First-principles data

YTiBr2Cl4 (P1) / PBEsol+DMFT / long-time d-shell moment in the paramagnet (maximum over sites): 0.996 Bohr magnetons / largest instantaneous d-shell moment m_inst: 1.407 Bohr magnetons
trigonal RbScMnCl6 (P312, trigonal) / r2SCAN+rVV10 (remark: doubtful) / harmonic average of the effective mass of holes over crystal directions: 5.289 m_0
rhombohedral V2WNb2 (R-3m, rhombohedral) / DFT (LDA) / DOS within ~0.2 eV of EF: 1.300 states/eV per atom
orthorhombic Ta2Zr3 (Fmmm, orthorhombic) / MACE-MPA-0 (machine-learned potential) / lowest zone-center optical phonon frequency (negative if imaginary): -32.93 cm⁻¹
AgSbF6 (R-3), at 3 GPa / DFT-PBEsol / lattice parameter a: 5.132 Å / unit-cell parameter c: 14.88 Å / crystallographic density Dx: 5.042 g cm⁻³ / ⟨dNN⟩: 1.967 Å / shortest center-to-vertex distance in the F coordination polyhedron: 1.907 Å / distance from F to its farthest first-shell neighbor: 1.907 Å [expt.: AgSbF6 (KSbF6 type, cubic, Ia-3) at ambient pressure: density 4.75 g/cm³ (pycnometry)]
tetragonal TaTiWMo (P4mm, tetragonal) / SCAN+rVV10 / mean atomic volume: 16.0 Å³/atom
cubic CdPd2Cu (Fm-3m, cubic) / MACE-MPA-0 (machine-learned potential) / lowest zone-center optical phonon frequency (negative if imaginary): 121.5 cm⁻¹
tetragonal HfZrMoGa (P4mm, tetragonal) / SCAN / formation energy from the elements: -0.42 eV/atom
orthorhombic SiSSe (Ima2, orthorhombic), biaxial ε∥ = +1%, (010) plane / PET-OMAD-S+D3(BJ) (machine-learned potential) (remark: doubtful: it relaxed to a cell whose proportions differ from the given one's by over 8%) / E_strain: 0.799 meV atom⁻¹ / mean in-plane stress σ∥ (positive = tensile): 0.548 GPa
hexagonal YTeF (P-6m2, hexagonal) / DFT (LDA) / computed lowest direct bandgap: 0.486 eV
monoclinic Ti3TaAl4 (C2/m, monoclinic) / DFT-PBEsol / compression modulus: 132 GPa
tetragonal tungsten digermanide (I4/mmm, tetragonal) / hybrid DFT (HSE06) / formation energy from the elements: 0.05 eV/atom